Computed values

Mg substituting for Sc in ScZr3Ru4 (R-3m) (1 in 4) was studied in DFT (r2SCAN), where its energy of substitution equals 1.1 eV.

Au on the Pd site (next to 2 Mg and 10 Pd) in MgPd5 (R32) (1 in 20) was studied in MACE-MPA-0 (machine-learned potential), where its energy of substitution equals -0.1 eV.

Within DFT (r2SCAN), Mg on the Ru site in RuAl2 (I4/mmm) (1 in 9) is found to have an energy of substitution of 3.0 eV.

As on the Nb site in rhombohedral LN (R3c) (1 in 8) was studied in hybrid DFT (HSE06), where its energy of substitution equals 6.2 eV.

Within MACE-MPA-0+D3(BJ) (machine-learned potential), Be on the Bi site (6-fold site) in bismuth orthoniobate (BiNbO4) (P-1) (1 in 4) is found to have an energy of substitution of -0.6 eV.

P on the Sn site (next to 2 Ge, 1 Si and 1 Sn) in Sn3Ge3Si2 (Pm) (1 in 12) was studied in MACE-MPA-0 (machine-learned potential), where its energy of substitution equals -0.2 eV.

Within HSE06+D3(BJ), Sn on the Bi site (site 1 of 4) in bismuth(I) bromide (BiBr) (P-1) (1 in 16) (remark: doubtful: it includes the strain energy of another functional's geometry) is found to have an energy of substitution of 0.3 eV.

Within DFT-PBEsol, Au on the Ru site (next to 6 Ru and 8 Zr) in Zr2Ru3In (P4/mmm) (1 in 12) (remark: doubtful) is found to have an energy of substitution of 0.1 eV.

Cl on the Te site in Th3P4-type La3Te4 (1 in 16) was studied in PET-MAD-S 1.6 (machine-learned potential), where its energy of substitution equals -0.3 eV.

Within r2SCAN+SOC, Cu on the Zn site in ZnInGeAs3 (Cm) (1 in 6) (remark: doubtful: it includes the strain energy of another functional's geometry) is found to have an energy of substitution of 1.0 eV.

Cd on the Mg site (site 1 of 2) in Mg2La (P6_3/mmc) (1 in 24) was studied in r2SCAN+SOC (remark: doubtful: it includes the strain energy of another functional's geometry), where its energy of substitution equals -0.5 eV.

W on the Mo site (next to 2 Mo and 6 V) in V3Mo4 (R-3) (1 in 16) was studied in r2SCAN+SOC, where its energy of substitution equals 0.1 eV.

Al substituting for Ga (4-fold site) in Ba2Au4ZnGa3 (C222) (1 in 9) was studied in PET-MAD-S 1.6 (machine-learned potential), where its energy of substitution equals 0.0 eV.

Within DFT-PBEsol, Se on the Te site in CsRbTe (P4/nmm) (1 in 8) is found to have an energy of substitution of -0.1 eV.

Within DFT (r2SCAN), Sn on the Ga site (next to 6 Ga and 6 Ti) in Ti3TaGa2N2 (P3m1) (1 in 8) is found to have an energy of substitution of 0.5 eV.

Within DFT-PBEsol, Tl on the Al site (site 2 of 3) in La2PtCu3Al4 (P-4m2) (1 in 16) is found to have an energy of substitution of 0.7 eV.